DFT results

| Formula | Symmetry | Case | Method | Remark | Result |
|---|---|---|---|---|---|
| CdSe | P63mc, no. 186 | wurtzite, (0001)[1-100] shear, all other stress components relaxed | HSE06 on r2SCAN geometries | the same calculation in r2SCAN missed its lab check | ideal shear strength (estimated at r2SCAN's peak strain) 2.75 GPa |
| RuSi | Pm-3m, no. 221 | fully relaxed (110)[1-11] shear deformation | DFT-PBEsol | the same calculation in r2SCAN missed its lab check; in r2SCAN an instability sets in before the peak | ideal shear strength (first peak of the true stress) 18.6 GPa |